LDA gives the (100) surface of HfSnO4 (Cmmm) (13.6 Å film) (remark: doubtful: it includes the strain energy of another functional's geometry) a surface formation energy of 1.25 J/m².

PBEsol gives a (11-20)-oriented 2H-barium manganese trioxide surface (P63/mmc) (8.6 Å thin film) (remark: not the ground state; doubtful: it includes the strain energy of another functional's geometry) a surface formation energy of 0.94 J/m².

r2SCAN gives a (10-10)-oriented h-zirconium ruthenium phosphide surface (22.2 Å thin film) (remark: doubtful: it includes the strain energy of another functional's geometry) a surface formation energy of 2.38 J/m².

LDA predicts that the (001) surface of B20 CoGe (P213) (7.0 Å film) (remark: doubtful: it includes the strain energy of another functional's geometry) has a surface formation energy of 1.74 J/m².

PBEsol predicts that a (0 1 0)-oriented monoclinic AgGaSeTe surface (Cm) (5.9 Å thin film) (remark: doubtful: the cells may differ in a second way, such as a distortion that only some of them made, so their differences needn't come from the stated change) has a surface formation energy of 0.58 J/m².

PBEsol gives a (1 0 0)-oriented monoclinic Ti5C2N3 surface (C2/m) (6.7 Å thin film) a surface formation energy of 2.16 J/m².

r2SCAN gives the (100) surface of GeSiO4 (P21) (4.3 Å film) a surface formation energy of 0.57 J/m².

PBE gives a (1 0 0)-oriented tetragonal GaSn surface (I-4m2) (16.6 Å thin film) a surface formation energy of 0.24 J/m².

PBEsol gives a (1 1 0)-oriented tetragonal Mn2ZnAl surface (P4/mmm) (7.7 Å thin film) a surface formation energy of 2.08 J/m².

PBEsol predicts that a (1 1 0)-oriented beta-dimagnesium silicide surface (8.9 Å thin film) has a surface formation energy of 0.86 J/m².

WC predicts that a (11-20)-oriented hexagonal ZrWC2 surface (P-6m2) (4.6 Å thin film) (remark: doubtful: it includes the strain energy of another functional's geometry) has a surface formation energy of 2.88 J/m².

PBE+D3(BJ) predicts that a (11-20)-oriented trigonal CSi3 surface (P3m1) (3.4 Å thin film) (remark: doubtful: it includes the strain energy of another functional's geometry) has a surface formation energy of 0.81 J/m².

PBE gives a (11-20)-oriented rhombohedral ordered In0.2Ga0.8P0.6As0.4 surface (R3m) (8.0 Å thin film) a surface formation energy of 0.54 J/m².

AM05 gives a (10-11)-oriented hexagonal LaCu2 surface (P6/mmm) (7.9 Å thin film) (remark: doubtful: it includes the strain energy of another functional's geometry) a surface formation energy of 1.21 J/m².

PBEsol predicts that a (11-20)-oriented rhombohedral CaHgF2I2 surface (R-3m) (7.8 Å thin film) has a surface formation energy of 0.04 J/m².

LDA predicts that a (0001)-oriented hcp metallic rhodium surface (10.8 Å thin film) has a surface formation energy of 2.64 J/m².

SevenNet-0 (machine-learned potential) predicts that a (10-10)-oriented hexagonal CoCu surface (P63/mmc) (4.3 Å thin film) has a surface formation energy of 1.69 J/m².

PBE+D2 gives a (0 1 0)-oriented orthorhombic NaCd surface (Pmmn) (13.1 Å thin film) (remark: doubtful: it includes the strain energy of another functional's geometry) a surface formation energy of 0.80 J/m².

MACE-MPA-0 (machine-learned potential) gives a (1 1 0)-oriented cubic MgLuLi2 surface (Fm-3m) (7.5 Å thin film) a surface formation energy of 0.73 J/m².

r2SCAN predicts that a (0 0 1)-oriented rocksalt indium monophosphide surface (Fm-3m) (10.9 Å thin film) has a surface formation energy of 0.42 J/m². When InP (F-43m) is measured, the surface energy is 0.86 J/m² ((110) face, fracture surface energy).

r2SCAN predicts that a (11-20)-oriented wurtzite indium monoantimonide surface (11.4 Å thin film) (remark: doubtful: it includes the strain energy of another functional's geometry) has a surface formation energy of 0.39 J/m².

r2SCAN gives the (110) surface of HfTiGe2Si2 (F222) (4.4 Å film) (remark: doubtful: it includes the strain energy of another functional's geometry) a surface formation energy of 1.17 J/m².

PBE gives the (10-11) facet of rhombohedral Mo2N (dimolybdenum nitride) (R-3m) (12.2 Å thin film) (remark: doubtful: it includes the strain energy of another functional's geometry) a surface formation energy of 2.26 J/m².

r2SCAN gives a (0 1 0)-oriented monoclinic Si4C3Ge surface (Cm) (6.4 Å thin film) (remark: doubtful: it includes the strain energy of another functional's geometry) a surface formation energy of 1.10 J/m².

PBEsol predicts that a (11-20)-oriented rhombohedral In2CS surface (R3m) (7.7 Å thin film) (remark: doubtful: it includes the strain energy of another functional's geometry) has a surface formation energy of 0.86 J/m².

PET-OMAD-S (machine-learned potential) gives a (10-10)-oriented trigonal TaMoN2 surface (P-3m1) (5.0 Å thin film) a surface formation energy of 1.92 J/m².

PBE predicts that a (10-10)-oriented trigonal TaNb2C3 surface (P-3m1) (5.5 Å thin film) has a surface formation energy of 3.14 J/m².

PET-OMAD-S (machine-learned potential) gives a (11-20)-oriented rhombohedral CdGePAs surface (R3m) (4.1 Å thin film) a surface formation energy of 0.44 J/m².

PBEsol predicts that a (0 0 1)-oriented FeSi-type ruthenium monosilicide surface (4.7 Å thin film) has a surface formation energy of 2.32 J/m².

PBEsol gives a (1 0 0)-oriented t-hafnium dioxide surface (7.1 Å thin film) a surface formation energy of 1.21 J/m².

PET-OMat-S (machine-learned potential) predicts that a (1 0 0)-oriented monoclinic TiWNi4 surface (C2/m) (11.6 Å thin film) has a surface formation energy of 2.44 J/m².

SevenNet-0 (machine-learned potential) gives the (0 0 1) facet of cubic PdSe2 (palladium diselenide) (Pa-3) (12.5 Å thin film) a surface formation energy of -0.02 J/m².